DFT results

We ran WC on antimony (Pm3̄m) (at 4.5 GPa) and found that its average DOS within approximately ±0.2 eV of the Fermi level is 0.467 states/eV per atom and its mean magnitude of the group velocity on the Fermi surface is 16.16 10⁵ m/s. We ran GGA-PBE on Zr2NbO6 (P-3m1) and found that its average DOS within approximately ±0.2 eV of the Fermi level is 0.669 states/eV per atom.